First-principles data

compound & space group & system & experiment & method & remark & effective mass of electrons [m₀] \\
\hline
AsI$_3$ & R-3 & pressurized to 1 GPa & - & r²SCAN+D3(BJ) & doubtful & 0.50 \\
GaAlO$_3$ & R3c & pressurized to 5 GPa & - & rev-vdW-DF2 & - & 0.33 \\
Li$_2$SrNb$_2$O$_7$ & I4/mmm & +1.5% [001] uniaxial strain, lateral dimensions fixed & - & DFT-PBE & - & 0.42 \\
OsSnO & Pmn2$_1$ & - & - & mBJ & - & 0.72 \\
Ge$_3$HfO$_8$ & Immm & +0.75% strain applied along the [010] axis & - & DFT-PBE & - & 0.23 \\
ordered Ga$_{1.5}$Al$_{0.5}$O$_3$ & Cm & +2.4% strain applied along the [100] axis & - & DFT-PBE & - & 0.27 \\
ordered In$_{0.5}$Al$_{0.5}$As & P3m1 & +2.4% strain applied along the [0001] axis & - & DFT-PBEsol & doubtful: the gap is so narrow that the bands may be inverted & 0.03 \\
cubic perovskite PbSnO$_3$ & - & pressurized to 9 GPa & - & MS2 & - & 0.28 \\
Cd$_5$MnS$_5$Se & P3m1 & pressurized to 0.5 GPa & - & r²SCAN+rVV10 & - & 0.14 \\
Zn4SnSiO8 & C2/m & - & - & LAK & - & 0.28 \\
Pb$_2$ZrSnO$_6$ & P4/mmm & - & - & DFT-PBEsol & - & 0.29 \\
TaSbO$_5$ & P2/m & - & - & DFT-PBEsol & - & 0.29 \\
Ca5CdO6 & Cm & - & - & DFT (r2SCAN) & - & 0.44 \\
CdSnO$_3$ & R32 & - & - & PBE+D3 & - & 0.15 \\
GaAl2SbAs2 & I-4m2 & - & - & DFT (LDA) & doubtful & 0.08 \\
Cs$_2$PtC$_2$ & P-3m1 & - & - & optB88-vdW & doubtful & 0.34 \\
LuGaYN3 & Imm2 & at 3 GPa & - & DFT-PBE & - & 0.34 \\
GaTaC2 & P63mc & - & - & DFT-PBEsol & - & 0.41 \\
ordered In$_{0.5}$Ga$_{1.5}$O$_3$ & R3 & under biaxial strain of +2% in the (0001) plane & - & DFT (LDA) & - & 0.20 \\
CdHfSi$_2$O$_7$ & C2 & - & - & DFT-PBE & - & 0.49 \\
ordered WS$_{1.25}$Te$_{0.75}$ & Pm & pressurized to 2 GPa & - & DFT (LDA) & doubtful: the gap is so narrow that the bands may be inverted & 0.42 \\
Na$_3$SbO$_4$ & P-43n & under biaxial strain of -2% in the (111) plane & - & PW91 & - & 0.43 \\
ordered Sc$_{0.5}$In$_{0.5}$N & Pna2$_1$ & - & - & GLLB-SC & - & 0.46 \\
Ba$_3$Sn$_2$ & P4$_3$2$_1$2 & -1% strain applied along the [001] axis & - & PBE+D3(BJ) & doubtful: the k-points may have missed a band edge, or a crossing of bands & 1.35 \\
LiNbO3-type ZnTiO$_3$ & - & +1.5% strain applied along the [1-100] axis & - & DFT-PBE & doubtful & 2.11 \\
ordered Sn$_{0.5}$Ge$_{0.5}$O$_2$ & Pnc2 & under biaxial strain of +3% in the (001) plane & - & DFT-PBEsol & - & 0.15 \\
GeMoAs$_2$F$_4$ & Amm2 & - & - & PBE+D3(BJ) & - & 1.40 \\
Cs$_2$Tl$_2$Br$_3$F$_3$ & R3m & - & - & WC & - & 0.49 \\
ordered Ge$_{0.5}$Si$_{0.5}$O$_2$ & Cc & - & - & DFT-PBEsol & - & 0.57 \\
GeO$_2$ & C222$_1$ & under biaxial strain of -2% in the (001) plane & - & DFT-PBE & - & 0.62 \\
CdS & P6$_3$mc & +1% biaxial (10-10) strain at constant perpendicular cell length & unstrained CdS (wurtzite, P63mc): electron mass 0.208 m_e & DFT (LDA) & - & 0.09 \\
rhombohedral BaTiO3 & R3m & -0.8% uniaxial strain along [0001] & unstrained BaTiO3 (P4mm): electron mass 6.5 m_e & DFT-PBE & - & 1.70 \\